Simulation summary

At the RPBE//rev-vdW-DF2 level, CH₂CO* dissociation to CH₂C* + O* on Si-terminated IrSi(011) (cell axes ordered b < a < c) shows a forward activation barrier from the adsorbed reactant of 1.44 eV and a transition-state energy relative to the gas-phase reactant of 0.20 eV.
At the B2GP-PLYP-D3(BJ)//ωB97X-D3(BJ) level, the gas-phase dissociative ionization e⁻ + dmp → (CH3)2NCH2CH2CH⁺ (rearranged) + H + 2 e⁻ (parent molecule: 3-dimethylaminopropyl radical) (remark: not checked against measurements) shows a thermodynamic threshold (T = 0 K) of 9.00 eV.
At the rev-vdW-DF2 level, CoCl_ads → Co_ads + Cl_ads on the (0001) surface of cobalt (remark: this method puts whole depositions too far uphill) shows a ΔE_rxn (species adsorbed separately) of -0.14 eV.
At the LAK on r²SCAN geometries level, an In atom (bonded to 5 O at 2.03 to 2.22 Å) in amorphous InGaZnO4 (cooled at 3 K/ps) (defect-free, quenched sample 2) (remark: such values missed their lab check, which had only other elements; a learned potential made the glass) shows a ¹¹⁵In C_Q of -121 MHz.
According to r²SCAN+rVV10, Zr(NMe2)4 adsorbed on Mo(110), with half a layer of O in threefold hollows (2×1) (molecularly adsorbed at 0.89 per nm²) (remark: partly dissociated, with a bond stretched by over 18%) has a minimum N-Mo distance between adsorbate N and surface Mo of 2.29 Å, a minimum Zr-O distance between adsorbate Zr and surface O of 2.21 Å, a largest change in d(Zr–N) from the free to the adsorbed molecule of 0.456 Å and a largest change in d(C–N) from the free to the adsorbed molecule of 0.038 Å.
At the r²SCAN+rVV10 level, InMe3 adsorbed on amorphous HfO2 with 6.7 F per nm² (molecularly adsorbed at 0.84 per nm²) (remark: one small patch, and a learned potential made the glass; the surface is metastable, as it has a lower form) shows a minimum C-Hf distance between adsorbate C and surface Hf of 2.72 Å, a minimum In-O distance between adsorbate In and surface O of 2.35 Å and a largest change in d(In–C) from the free to the adsorbed molecule of 0.095 Å.
According to PBEsol on HSE06 geometries, a B vacancy defect in h-boron nitride (at the measured lattice, charge -2, spin 1/2, about Cs symmetry, nucleus: B with 3 N at 1.44 to 1.46 Å, 3.8 Å from the atom with the most spin, mean of 2 alike) has an isotropic ¹¹B hyperfine coupling constant of 5.36 MHz, an A_dip(¹¹B) (A∥ = A_iso + 2A_dip) of 0.75 MHz, a ¹¹B nuclear quadrupole coupling eQV_zz/h of 3.40 MHz and a site spin magnetisation (Voronoi-cell integration) of 0.004 electrons.
According to r²SCAN on r²SCAN+rVV10 geometries, a surface N atom (bonded to 2 H and Al, and to Al of the adsorbate; donating 2 H bonds to N; level with the adsorbate-free surface's top heavy atom) beside the adsorbed product of the step N-H* + AlCl3 → N-AlCl2* + HCl on (NH₂ + H)/AlN(10-10) (one Al-NH₂ bond per top Al, one N-H bond per top N) (surface coverage 1.08 nm⁻²) (remark: the product may have lower forms) has a ground-state Bader charge of N of -1.76 e and a Bader atomic charge q(N) in the core-hole final state, hole charge counted of -1.51 e.
At the r²SCAN+rVV10 level, the reaction [C4H10O3Si]H* + HfCl4 → [C4H10O3Si]HfCl3* + HCl at a full inhibitor layer of butyltrihydroxysilane (bound by Si(nBu)(OH)3 + NH2* → SiC4H11O3* + NH3; 3.4 per nm²) on a-Si₃N₄ with 4.3 NH₂/nm² and 4.3 NH/nm² (1.16 nm² supercell) (remark: not checked against measurements; its edge-sharing tetrahedra may be unusually reactive; one patch of a glass that a learned potential made; the slab has a lower form) shows an overall energy change of reaction from isolated reactants to isolated products of -0.61 eV.
According to PBEsol, Cl at an interstitial site in wurtzite gallium(III) nitride (in the most stable geometry along its diffusion pathway) (remark: a rival form or path lies close; not checked against measurements) has a lowest principal elastic dipole moment at charge -1 and E_F = E_v (positive sign: defect expands the lattice) of 15.7 eV, an intermediate principal value of the elastic dipole tensor (positive = expansive) for charge state -1, Fermi level at the VBM of 15.7 eV and a highest elastic dipole principal value for the defect with charge -1, Fermi level at the top of the valence band (expansion positive) of 43.2 eV.
At the B2GP-PLYP-D3(BJ)//ωB97X-D3(BJ) level, gaseous Te(NH2)⁺ (triplet, cation of: amidotellurium) (remark: the singlet is spin-contaminated, so the true gap may differ much; a ground state's spin is unsure) shows an E_el(S = 0) − E_el(S = 1) of 0.03 eV.
According to PBEsol, wurtzite ZnO doped with Y (8.33% of cation sites), charge-compensated by cation vacancies (4.17% of cation sites) (unstressed, disorder represented by a single Zn₄₂Y₄O₄₈ quasirandom cell) (remark: not checked against measurements) has an a-axis length of 3.240 Å and a lattice constant c of 5.244 Å.
At the r2SCAN level, SrSn in #63 (r2SCAN-optimized geometry with lattice parameters c < a < b) shows a ballistic conductance per unit area across the (001) plane of 0.233 ×10¹⁵ S/m², a ballistic conductance per unit area across the (100) plane of 0.176 ×10¹⁵ S/m², a ballistic conductance per unit area across the (010) plane of 0.115 ×10¹⁵ S/m², a ballistic conductance per unit area across the (110) plane of 0.176 ×10¹⁵ S/m², a ballistic conductance per unit area across the (101) plane of 0.216 ×10¹⁵ S/m² and a ballistic conductance per unit area across the (011) plane of 0.222 ×10¹⁵ S/m².
At the PBEsol on r²SCAN geometries level, the recoil ejection of SiH from the surface of Si(111):H (1 H on each outermost Si) (SiH with 3 Si-Si bonds to the surface given a translational kick straight out along the normal, its Si starting 1.50 Å under the highest atom, in a 1.15 nm² cell at 0 K) (remark: the same calculation in r2SCAN missed its lab check on differences between elements' cohesive energies) shows a frozen-geometry removal energy E_rem of neutral SiH of 6.85 eV.
According to r²SCAN+rVV10, the reaction [CH2O]* + HfCp2Me2 → Me* + [CH2O]Hf(C5H5)2Me* (HfCp2Me2 = bis(cyclopentadienyl)dimethylhafnium) at a full inhibitor layer of trimethoxy(propyl)silane (bound by Si(nPr)(OMe)3 → SiC5H13O2* + CH2O* + ½ H2; 2.0 per nm²) on bare W(110) surface (1.48 nm² supercell) (remark: not checked against measurements) has a reaction energy from the separated reactants to the adsorbed products of 0.31 eV.
At the LAK on r²SCAN geometries level, a Ga atom (bonded to 4 O; 3.89 Å from the defect) at interstitial H (charge -1; as H on metal; nearest metals Ga at 1.7 Å, Ga at 2.0 Å, Ga at 2.5 Å, Zn at 2.9 Å and Ga at 3.1 Å) in Ga-Zn-O in the amorphous phase (Ga:Zn at. ratio 5:1) (remark: such values missed their lab check; a learned potential made the glass; usually not the lowest form at this charge) shows a ⁷¹Ga quadrupolar coupling constant C_Q of -20.9 MHz.
According to RPBE on rescaled r²SCAN geometries, a freestanding [110]-oriented nanowire, 0.48 nm in diameter, of tungsten silicide in #139 (6-atom W₂Si₄ repeat unit) (remark: partly reconstructed from the ideal cut; run without spin, though it may be magnetic) has a Fermi-level DOS per atom of 0.588 states/(eV atom).
At the RPBE-D3//r²SCAN+rVV10 level, hexafluorobutadiene adsorbed on Ge(100)-(2×1), with one H on each dimer atom (coverage 0.78 per nm², reacted: C4HF6 (with H from the surface, on Ge), 1 C-F bond opened and 1 C-F bond formed) (remark: not checked against measurements; other products may be lower) shows a reactive adsorption energy from the gas (negative if exothermic) of -1.95 eV.
According to r²SCAN molecular dynamics, one impact of a neutral 5 eV Ar atom on graphite(0001) surface (target at 0 K, bombarded at 45° to the normal, line of incidence 1.90 and 0.92 Å from two C atoms in the top surface plane, when the incident particle experiences the largest force) (remark: the total energy wasn't well conserved; one trajectory, not a mean) has an E_kin of the projectile of 2.76 eV.
According to transition-state theory on PBE0-D3(BJ), the gas-phase reaction GeMe3(OEt) → GeMe3(OH) + C2H4 (remark: not checked against measurements) has a log10 of the first-order rate coefficient at the high-pressure limit, in s⁻¹, at 200 °C of -15.2, a log10 of the first-order rate coefficient at the high-pressure limit, in s⁻¹, at 300 °C of -10.1 and a log10 of the first-order rate coefficient at the high-pressure limit, in s⁻¹, at 400 °C of -6.6.
According to detailed balance with unit sticking on rev-vdW-DF2, SiH₃I on Co/Si-terminated CoSi(100) (remark: this method missed its lab check on binding energies; some starts fell apart, so it may be short-lived) has a log10(k_d/s⁻¹) for desorption at 200 °C of -4.4, a log10(k_d/s⁻¹) for desorption at 300 °C of -0.7 and a log10(k_d/s⁻¹) for desorption at 400 °C of 1.8.
According to PBEsol, wurtzite Zn0.67Mg0.33O with Se on 2.08% of the anion sites (stress-free, one quasi-random Zn32Mg16O47Se cell, single domain) (remark: not checked against measurements) has a piezoelectric stress constant e33 of 1.41 C m⁻², a piezoelectric stress constant e31 of -0.62 C m⁻², a piezoelectric stress constant e15 of -0.46 C m⁻² and a substrate-clamped piezoelectric coefficient (e31,f) of -1.38 C m⁻².
At the HSE06+rVV10 on r²SCAN+rVV10 geometries level, one Ni atom on free-standing pristine monolayer 1T-ZrS2 (remark: the same calculation in r2SCAN+rVV10 missed its lab check) shows a binding energy at the most stable site, relative to the free atom (positive = bound) of 3.58 eV and a saddle-point energy for passing through, measured from the free-atom limit of -1.09 eV.
According to HSE06, an Al substitutional on Ge in argutite (germanium oxide) (charge 0, spin 1/2, about Cs symmetry, nucleus: Ge with 6 O at 1.83 to 1.98 Å, 1.98 Å from the atom with the most spin) (remark: the isotropic part lacks core polarization) has a ⁷³Ge Fermi contact hyperfine interaction of 6.66 MHz and a ⁷³Ge axial hyperfine parameter b (defined by A∥ = a + 2b) of 0.27 MHz.